α-alumina (R-3c, No. 167), (O_i + La_Al) complex, defect charge of 0 by r2SCAN meta-GGA → Bader atomic charge at a single O site (distance to defect centre: 1.2 Å) -0.79 e, Bader atomic charge at a single O site (distance to defect centre: 1.7 Å) -0.90 e, Bader atomic charge at a single O site (distance to defect centre: 1.9 Å) -1.58 e, Bader atomic charge at a single O site (distance to defect centre: 2.2 Å) -1.62 e, Bader atomic charge at a single O site (distance to defect centre: 2.5 Å) -1.58 e, Bader atomic charge at a single O site (distance to defect centre: 2.6 Å) -1.66 e
monoclinic HfO2 (P21/c), vacancy of Hf next to interstitial Li, charge -1 by r2SCAN meta-GGA → Bader atomic charge at a single O site (distance to defect centre: 2.6 Å) -1.32 e, ⟨q_Bader⟩ over 2 Hf atoms at 3.2 Å from the defect centre 2.64 e, ⟨q_Bader⟩ over 2 Hf atoms at 3.5 Å from the defect centre 2.65 e, ⟨q_Bader⟩ over 2 O atoms at 3.5 Å from the defect centre -1.30 e, ⟨q_Bader⟩ over 2 O atoms at 3.6 Å from the defect centre -1.29 e, Bader atomic charge at a single Hf site (distance to defect centre: 3.6 Å) 2.62 e
hydroxylated monoclinic ZrO2(001), with 7.5 bridging OH per nm², surface O atom (bonded to H and 2 Zr, and to Al of the adsorbate; 0.1 Å above the adsorbate-free surface's top heavy atom) beside the adsorbed product of the step O-H* + AlCl3 → O-AlCl2* + HCl, coverage 0.93 per nm² by r²SCAN on r²SCAN+rVV10 geometries (remark: the product may have lower forms) → atoms-in-molecules (AIM) charge on O in the ground state -1.41 e, final-state Bader charge of O, including the core-hole charge -0.89 e
β-gallium oxide (C2/m, No. 12), (Cl_O + Be_Ga) complex, charge 0, on the Ga site with 4 O at 1.84 to 1.87 Å and the O site with 3 Ga at 1.84 to 1.94 Å, atom: O with 1 Be at 1.63 Å and 3 Ga at 2.04 to 2.06 Å, 1.6 Å from the defect by r2SCAN meta-GGA → QTAIM atomic charge of O in the ground state -1.44 e, defect-induced change in the Bader charge on oxygen -0.13 e
hydroxyl-covered hexagonal La2O3(0001) bearing 10.0 OH groups per square nanometer, O atom (bonded to H and C, and to La of the surface; accepting 2 H bonds from O, donating an H bond to O) of intact adsorbed iPrOH, θ = 0.83 nm⁻² by r²SCAN on r²SCAN+rVV10 geometries (remark: one of several forms of this termination; the surface is metastable, as it has a lower form; a little less sure, as it converged slowly) → final-state Bader charge of O, including the core-hole charge -0.75 e, gain in QTAIM electron population of the adsorbate due to the core hole (exaggerates the charge transfer) 0.18
α-cristobalite SiO2(101) surface with 4.9 single silanol groups per nm², O atom (in C6H13O3V; bonded to C and V; accepting an H bond from O) of the adsorbed product of the step O-VO(OiPr)2* + H → O-VO(OiPr)(OCMe2)* + H2 (earlier: VO(OiPr)3 binds at O-H and loses OiPr as iPrOH), θ = 0.61 nm⁻² by r²SCAN on r²SCAN+rVV10 geometries (remark: the product may have lower forms) → atoms-in-molecules (AIM) charge on O in the ground state -1.17 e, final-state Bader charge of O, including the core-hole charge -0.71 e, gain in QTAIM electron population of the adsorbate due to the core hole (exaggerates the charge transfer) 0.18